Computed values

Within VASP (PBEsol), CuInSe₂ (dopant: Li, doping density: 10^18/cm³, growth: 600 °C at anion share 0.4 and Cu share 0.8) is found to have a log10 of the holes per cm³ of 20.20, an acceptor level of 0.0386 eV, a log10 of the compensating charge per cm³ of 18.13 and a supersaturation of -0.659 eV.

GaAs, doped with 10^18.3 cm⁻³ Mg, grown at 800 °C with anion share 0.45 was studied in VASP (PBEsol with hybrid band edges), where its log10 of the holes per cm³ equals 18.30, its acceptor level equals 0.0203 eV, its log10 of the compensating charge per cm³ equals 15.1 and its supersaturation equals -0.140 eV.

Within ΔSCF r2SCAN with Berry-phase dipoles, OV (q = 0) in cubic (3C) SiC is found to have a Stark dipole along z of -0.647 D.

Within GGA-PBEsol, Ge on GaAs at −0.5% strain, anion first is found to have a size of the barrier's strain of 0.763 %.

The (114) face of SmVO₄ (samarium vanadium oxide) (I4₁/a) was studied in r²SCAN, where its surface energy equals 1.00 J/m2.

Within r²SCAN, Na₂(BH₄)Cl (P4̄m2) is found to have a formation energy of -0.80 eV/atom.

The (101̄0) face of Ag₁₁Sb (silver antimonide) (P3̄m1) was studied in r²SCAN, where its work function equals 4.31 eV.

Within HSE06+D3, In2Ga2Sn5S16 (P-3m1) is found to have a calculated least direct gap of 0.87 eV, a density of 4.52 g/cm³ and an energy above competing phases of 19 meV/atom.